Simulation summary

| Compound | Space group | Case | Functional | Result | lab value |
|---|---|---|---|---|---|
| HgBeSe2 | I-42d, no. 122 | - | r2SCAN+rVV10 | rigidity modulus 29 GPa; Young's modulus 76 GPa | - |
| Ni6SnTe2 | I4mm, no. 107 | - | DFT (r2SCAN) | compression modulus 120 GPa | - |
| Zr5Co4Ni | P4/mmm | - | DFT (r2SCAN) | density 7.56 g/cm^3; energy above the convex hull of competing phases 32 meV/atom; crystal binding energy relative to isolated atoms 5.51 eV/atom; electronic DOS g(E_F) 0.73 per eV per atom | - |
| Mg2Cd2TeSe3 | C2, no. 5 | - | hybrid DFT (HSE06) | calculated E_g 2.38 eV | - |
| FePt5 | Cmmm, no. 65 | - | r2SCAN+rVV10 | density 19.38 g/cm^3; energy above the convex hull of competing phases -2 meV/atom; crystal binding energy relative to isolated atoms 6.14 eV/atom; electronic DOS g(E_F) 0.72 per eV per atom | - |
| ScAuGe | P63mc, no. 186 | (10-13) slab | DFT (r2SCAN) | surface energy σ 1.30 J m-2 | - |
| Ti2NbSi | P42/n, no. 86 | - | DFT (r2SCAN) | density 5.46 g/cm^3; energy above the convex hull of competing phases 25 meV/atom; crystal binding energy relative to isolated atoms 5.63 eV/atom; electronic DOS g(E_F) 0.79 per eV per atom | - |
| Sr3Ta5O15 | P4/mbm | - | DFT (r2SCAN) | cell volume per atom 13.3 A^3/atom | - |
| monoclinic Y2O3 | C2/m | - | G0W0@r2SCAN (with r2SCAN's spin-orbit coupling added) | calculated minimum direct band gap (G0W0+SOC) 6.46 eV; calculated difference between the direct and fundamental band gaps (G0W0+SOC) 0.22 eV | - |
| fluorite-type yttrium dihydride | - | - | DFT (r2SCAN) | compression modulus 85 GPa | bulk modulus 86.4 GPa |
| HfV2H4 | I41/a, no. 88 | - | DFT (r2SCAN) | compression modulus 181 GPa | - |
| BaZnOSe | Cmcm, no. 63 | light: lamp, lifetime: 1, gap: HSE06, bands: semilocal | a photovoltaic cell's simulation (drift-diffusion, with HSE06's gap and AMSET on r2SCAN's bands) | photovoltaic efficiency η under lamplight 0.119 %; PV cell open circuit voltage under lamp irradiation 1.68 V; short-circuit current density J_sc normalized to lamp irradiance 1 mA/W; fill factor under lamp illumination 73 % | - |
| K2MoS4 (potassium tetrathiomolybdate) | Pnma, no. 62 | - | r2SCAN+rVV10 | magnetization M 0.00 μB per atom | - |
| Ga2Hf5N3 | R-3m, no. 166 | (01-18) slab | DFT (r2SCAN) | workfunction 3.34 eV | - |
| BaMg2S3 | Immm, no. 71 | - | DFT (r2SCAN) | calculated min. direct gap 2.76 eV | - |
| melilite-type Ba2CuGe2O7 | - | - | r2SCAN+U | rigidity modulus 35 GPa; Young's modulus 93 GPa | - |